Calculated properties

CrVP<sub>2</sub>O<sub>8</sub>F<sub>2</sub> in #2
functional: r2SCAN+U
maximum phonon frequency: 1234 cm^-1
highest Γ-point LO phonon wavenumber: 1218 cm^-1
mean vibrational frequency: 479 cm^-1
Debye temperature from the first moment of the phonon density of states: 919 K
maximum phonon gap: 138 cm^-1
vibrational zero-point energy: 89.1 meV per atom

Ba<sub>3</sub>P<sub>3</sub>N<sub>7</sub> in #13
functional: DFT (r2SCAN)
maximum phonon frequency: 1150 cm^-1
highest Γ-point LO phonon wavenumber: 1150 cm^-1
mean vibrational frequency: 466 cm^-1
Debye temperature from the first moment of the phonon density of states: 893 K
maximum phonon gap: 58 cm^-1
vibrational zero-point energy: 86.6 meV per atom

C<sub>6</sub>H<sub>16</sub>Cl<sub>2</sub>N<sub>2</sub> in #14
functional: r2SCAN+rVV10
maximum phonon frequency: 3131 cm^-1
mean vibrational frequency: 1318 cm^-1
Debye temperature from the first moment of the phonon density of states: 2528 K
maximum phonon gap: 1339 cm^-1
vibrational zero-point energy: 245.1 meV per atom
constant-volume specific heat (Cv, 298 K): 1.10 J/g·K

Cu<sub>7</sub>Ge in #225
functional: DFT (r2SCAN)
maximum phonon frequency: 247 cm^-1
mean vibrational frequency: 159 cm^-1
Debye temperature from the first moment of the phonon density of states: 304 K
maximum phonon gap: 0 cm^-1
vibrational zero-point energy: 29.5 meV per atom
constant-volume specific heat (Cv, 298 K): 0.366 J/g·K

BaFe2As2 in I4/mmm
functional: DFT (r2SCAN)
remark: may be too low, without LO-TO splitting
maximum phonon frequency: 266 cm^-1

calcite-type vanadium borate in #167
functional: r2SCAN+U
maximum phonon frequency: 1346 cm^-1
highest Γ-point LO phonon wavenumber: 1346 cm^-1
mean vibrational frequency: 557 cm^-1
Debye temperature from the first moment of the phonon density of states: 1068 K
maximum phonon gap: 260 cm^-1
vibrational zero-point energy: 103.6 meV per atom

defect chalcopyrite mercury gallium selenide
functional: r2SCAN+rVV10
maximum phonon frequency: 274 cm^-1
highest Γ-point LO phonon wavenumber: 274 cm^-1
mean vibrational frequency: 146 cm^-1
Debye temperature from the first moment of the phonon density of states: 281 K
maximum phonon gap: 8 cm^-1
vibrational zero-point energy: 27.2 meV per atom

BeHoKF<sub>6</sub> in #11
functional: DFT (r2SCAN)
maximum phonon frequency: 934 cm^-1
highest Γ-point LO phonon wavenumber: 934 cm^-1
mean vibrational frequency: 311 cm^-1
Debye temperature from the first moment of the phonon density of states: 596 K
maximum phonon gap: 149 cm^-1
vibrational zero-point energy: 57.8 meV per atom

DyCo2Si2 in I4/mmm
functional: DFT (r2SCAN)
maximum phonon frequency: 416 cm^-1
mean vibrational frequency: 258 cm^-1
Debye temperature from the first moment of the phonon density of states: 496 K
maximum phonon gap: 92 cm^-1
vibrational zero-point energy: 48.0 meV per atom
constant-volume specific heat (Cv, 298 K): 0.320 J/g·K

Li<sub>4</sub>NCl in #166
functional: DFT (r2SCAN)
maximum phonon frequency: 715 cm^-1
highest Γ-point LO phonon wavenumber: 709 cm^-1
mean vibrational frequency: 346 cm^-1
Debye temperature from the first moment of the phonon density of states: 664 K
maximum phonon gap: 0 cm^-1
vibrational zero-point energy: 64.3 meV per atom

MnNbSi in #189
functional: DFT (r2SCAN)
maximum phonon frequency: 442 cm^-1
mean vibrational frequency: 252 cm^-1
Debye temperature from the first moment of the phonon density of states: 484 K
maximum phonon gap: 66 cm^-1
vibrational zero-point energy: 46.9 meV per atom
constant-volume specific heat (Cv, 298 K): 0.372 J/g·K

orthorhombic zirconium(IV) nitride
functional: DFT (r2SCAN)
maximum phonon frequency: 779 cm^-1
mean vibrational frequency: 370 cm^-1
Debye temperature from the first moment of the phonon density of states: 710 K
maximum phonon gap: 0 cm^-1
vibrational zero-point energy: 68.8 meV per atom
constant-volume specific heat (Cv, 298 K): 0.399 J/g·K

LaSi<sub>3</sub>N<sub>5</sub> in #19
functional: DFT (r2SCAN)
maximum phonon frequency: 1218 cm^-1
highest Γ-point LO phonon wavenumber: 1218 cm^-1
mean vibrational frequency: 536 cm^-1
Debye temperature from the first moment of the phonon density of states: 1029 K
maximum phonon gap: 30 cm^-1
vibrational zero-point energy: 99.7 meV per atom

MgCdTe2 in P3m1
functional: r2SCAN+rVV10
maximum phonon frequency: 277 cm^-1
highest Γ-point LO phonon wavenumber: 277 cm^-1
mean vibrational frequency: 130 cm^-1
Debye temperature from the first moment of the phonon density of states: 249 K
maximum phonon gap: 77 cm^-1
vibrational zero-point energy: 24.2 meV per atom

bismuth magnesium titanate in #1
functional: DFT (r2SCAN)
maximum phonon frequency: 799 cm^-1
highest Γ-point LO phonon wavenumber: 799 cm^-1
mean vibrational frequency: 329 cm^-1
Debye temperature from the first moment of the phonon density of states: 632 K
maximum phonon gap: 0 cm^-1
vibrational zero-point energy: 61.2 meV per atom

SrCaN4 in C2
functional: DFT (r2SCAN)
maximum phonon frequency: 1544 cm^-1
mean vibrational frequency: 367 cm^-1
Debye temperature from the first moment of the phonon density of states: 704 K
maximum phonon gap: 978 cm^-1
vibrational zero-point energy: 68.3 meV per atom
constant-volume specific heat (Cv, 298 K): 0.647 J/g·K